Calculated properties

compound, case, functional, remark, result
am-InGaZnO₄, "Zn atom (with a share of the trapped electrons; neighbours O at 1.94, 2.00 and 2.20 Å; nearest metal In at 2.67 Å; 1.86 Å from the defect) at an O vacancy (charge 0; the missing O was bonded to 2 In, 1 Ga and 1 Zn; nearest metals In at 1.8 Å, Zn at 1.9 Å, Ga at 2.2 Å, In at 2.7 Å and Zn at 3.2 Å)", HSE06 on r2SCAN geometries, such values missed their lab check; a learned potential made the glass, ⁶⁷Zn quadrupolar coupling constant C_Q 19.7 MHz; η_Q 0.79
amorphous Ga-Zn-O with Ga:Zn = 1:1, "Zn atom (bonded to 4 O; 3.76 Å from the defect) at an O vacancy (charge 0; the missing O was bonded to 1 Ga and 2 Zn; nearest metals Ga at 1.4 Å, Zn at 1.6 Å, Zn at 2.2 Å, Ga at 3.1 Å and Ga at 3.5 Å)", LAK on r2SCAN geometries, such values missed their lab check; a learned potential made the glass, ⁶⁷Zn quadrupolar coupling constant C_Q 24.2 MHz
amorphous In-Zn-O with In:Zn = 1:5, "Zn atom (bonded to 4 O; 3.57 Å from the defect) at an O vacancy holding one H (charge +1; as H on metal; the missing O was bonded to 3 In; nearest metals In at 2.1 Å, In at 2.2 Å, In at 2.9 Å, In at 3.5 Å and Zn at 3.6 Å)", HSE06 on r2SCAN geometries, such values missed their lab check; a learned potential made the glass, ⁶⁷Zn quadrupolar coupling constant C_Q 15.9 MHz
non-crystalline In–Ga–Zn oxide with [In]:[Ga]:[Zn] = 2:1:3, "Zn atom (bonded to 5 O; 3.56 Å from the defect) at an O vacancy holding one H (charge +1; as H on metal; the missing O was bonded to 2 In and 2 Zn; nearest metals In at 1.9 Å, Zn at 1.9 Å, In at 2.4 Å, Zn at 2.4 Å and Zn at 3.7 Å)", HSE06 on r2SCAN geometries, such values missed their lab check; a learned potential made the glass, ⁶⁷Zn quadrupolar coupling constant C_Q 14.3 MHz
non-crystalline In–Ga–Zn oxide with [In]:[Ga]:[Zn] = 3:1:2, "Zn atom (bonded to 4 O; 3.29 Å from the defect) at interstitial H (charge -1; as a hydroxyl; nearest metals Zn at 2.2 Å, In at 2.4 Å, In at 2.6 Å, In at 2.7 Å and Ga at 3.0 Å)", r2SCAN, "such values missed their lab check; a learned potential made the glass; metals trap two of the electrons, and in HSE06 such forms are almost never as stable as charge +1", ⁶⁷Zn quadrupolar coupling constant C_Q 37.7 MHz; η_Q 0.62
non-crystalline In–Ga–Zn oxide with [In]:[Ga]:[Zn] = 1:3:6, "Zn atom (bonded to 5 O; 3.31 Å from the defect) at an O vacancy (charge 0; the missing O was bonded to 1 In, 1 Ga and 1 Zn; nearest metals Ga at 1.7 Å, In at 1.8 Å, Zn at 2.5 Å, Zn at 3.3 Å and Zn at 3.5 Å)", HSE06 on r2SCAN geometries, "such values missed their lab check; a learned potential made the glass; the sign means little, as η is near 1", ⁶⁷Zn quadrupolar coupling constant C_Q 22.3 MHz
non-crystalline In–Ga–Zn oxide with [In]:[Ga]:[Zn] = 1:1:2, "Zn atom (bonded to 4 O; 3.56 Å from the defect) at interstitial H (charge -1; as H on metal; nearest metals Zn at 1.7 Å, In at 1.9 Å, Ga at 2.9 Å, Zn at 3.4 Å and Zn at 3.5 Å)", LAK on r2SCAN geometries, such values missed their lab check; a learned potential made the glass; usually not the lowest form at this charge, ⁶⁷Zn quadrupolar coupling constant C_Q -20.4 MHz
non-crystalline In–Ga–Zn oxide with [In]:[Ga]:[Zn] = 4:2:3, "Zn atom (bonded to 3 O; to 4 O without the defect; 3.77 Å from the defect) at an O vacancy holding one H (charge -1; as H on metal; the missing O was bonded to 1 In, 1 Ga and 1 Zn; nearest metals Zn at 1.8 Å, In at 1.8 Å, In at 2.8 Å, In at 2.9 Å and Ga at 3.1 Å)", HSE06 on r2SCAN geometries, "such values missed their lab check; a learned potential made the glass; metals trap two of the electrons, and in HSE06 such forms are almost never as stable as charge +1", ⁶⁷Zn quadrupolar coupling constant C_Q 47.9 MHz
amorphous Ga-Zn-O with Ga:Zn = 1:5, "Zn atom (bonded to 4 O; 2.79 Å from the defect) at interstitial H (charge -1; as H on metal; nearest metals Zn at 1.6 Å, Zn at 2.7 Å, Zn at 2.8 Å, Zn at 3.0 Å and Zn at 3.2 Å)", LAK on r2SCAN geometries, such values missed their lab check; a learned potential made the glass; usually not the lowest form at this charge; includes a lasting rearrangement of the glass, ⁶⁷Zn quadrupolar coupling constant C_Q 18.7 MHz
non-crystalline In–Ga–Zn oxide with [In]:[Ga]:[Zn] = 1:1:4, "Zn atom (bonded to 4 O; 2.45 Å from the defect) at interstitial H (charge +1; as a hydroxyl; nearest metals Zn at 2.5 Å, Zn at 2.5 Å, In at 2.6 Å, Zn at 2.7 Å and In at 2.7 Å)", LAK on r2SCAN geometries, such values missed their lab check; a learned potential made the glass; includes a lasting rearrangement of the glass, ⁶⁷Zn quadrupolar coupling constant C_Q -15.7 MHz
amorphous Ga-Zn-O with Ga:Zn = 1:2, "Zn atom (bonded to 4 O at 1.94 to 2.02 Å) (the 2nd highest in coupling of 3 such), non-defective cell, melt-quench realization 2", r2SCAN with semicore states, such values missed their lab check; a learned potential made the glass, ⁶⁷Zn quadrupolar coupling constant C_Q -6.0 MHz
amorphous In-Zn oxide (In:Zn = 1:3), "Zn atom (bonded to 4 O and 1 H; to 4 O without the defect; 1.72 Å from the defect) at interstitial H (charge -1; as H on metal; nearest metals Zn at 1.7 Å, Zn at 1.7 Å, In at 2.6 Å, Zn at 2.8 Å and Zn at 3.0 Å)", LAK on r2SCAN geometries, such values missed their lab check; a learned potential made the glass; usually not the lowest form at this charge; includes a lasting rearrangement of the glass, ⁶⁷Zn quadrupolar coupling constant C_Q -10.4 MHz
non-crystalline In–Ga–Zn oxide with [In]:[Ga]:[Zn] = 2:1:1, "Zn atom (bonded to 3 O and 1 H; to 5 O without the defect; 1.88 Å from the defect) at an O vacancy holding two H (charge 0; as two H on metals; the missing O was bonded to 2 Ga and 1 Zn; nearest metals Ga at 1.9 Å, Zn at 1.9 Å, Ga at 2.2 Å, Ga at 2.8 Å and In at 3.6 Å)", LAK on r2SCAN geometries, "such values missed their lab check; a learned potential made the glass; includes a lasting rearrangement of the glass; the sign means little, as η is near 1", ⁶⁷Zn quadrupolar coupling constant C_Q 32.7 MHz
amorphous In-Ga-Zn oxide (In:Ga:Zn = 1:3:2), "Zn atom (bonded to 5 O at 2.02 to 2.22 Å), defect-free, quenched sample 7", r2SCAN with semicore states, such values missed their lab check; a learned potential made the glass, ⁶⁷Zn quadrupolar coupling constant C_Q 10.2 MHz
amorphous In-Zn-O with In:Zn = 1:1, "Zn atom (bonded to 4 O; 2.60 Å from the defect) at interstitial H (charge -1; as a hydroxyl; nearest metals In at 2.6 Å, Zn at 2.6 Å, In at 2.6 Å, Zn at 2.7 Å and In at 2.9 Å)", LAK on r2SCAN geometries, "such values missed their lab check; a learned potential made the glass; it may ionize in a larger cell; metals trap two of the electrons, and in HSE06 such forms are almost never as stable as charge +1", ⁶⁷Zn quadrupolar coupling constant C_Q 14.7 MHz
non-crystalline In–Ga–Zn oxide with [In]:[Ga]:[Zn] = 5:1:3, "Zn atom (bonded to 4 O at 1.92 to 2.00 Å), non-defective cell, melt-quench realization 3", HSE06 on r2SCAN geometries, such values missed their lab check; a learned potential made the glass, ⁶⁷Zn quadrupolar coupling constant C_Q 16.6 MHz
amorphous In-Zn oxide (In:Zn = 2:1), "Zn atom (bonded to 4 O; 3.49 Å from the defect) at an O vacancy holding two H (charge +2; as one H on metal and a hydroxyl; the missing O was bonded to 2 In and 2 Zn; nearest metals In at 2.0 Å, Zn at 2.1 Å, In at 2.7 Å, Zn at 3.3 Å and Zn at 3.4 Å)", LAK on r2SCAN geometries, such values missed their lab check; a learned potential made the glass, ⁶⁷Zn quadrupolar coupling constant C_Q -24.4 MHz
amorphous Ga-Zn-O with Ga:Zn = 2:1, "Zn atom (bonded to 4 O; 2.60 Å from the defect) at interstitial H (charge +1; as a hydroxyl; nearest metals Zn at 2.3 Å, Ga at 2.4 Å, Zn at 2.6 Å, Zn at 2.8 Å and Ga at 3.1 Å)", HSE06 on r2SCAN geometries, "such values missed their lab check; a learned potential made the glass; the sign means little, as η is near 1", ⁶⁷Zn quadrupolar coupling constant C_Q -16.4 MHz
amorphous In-Ga-Zn oxide (In:Ga:Zn = 4:1:1), "Zn atom (bonded to 5 O; to 6 O without the defect; 3.84 Å from the defect) at an O vacancy holding one H (charge +1; as H on metal; the missing O was bonded to 4 In; nearest metals In at 2.0 Å, In at 2.3 Å, In at 2.6 Å, In at 2.6 Å and In at 3.5 Å)", r2SCAN, such values missed their lab check; a learned potential made the glass, ⁶⁷Zn quadrupolar coupling constant C_Q 15.2 MHz; η_Q 0.61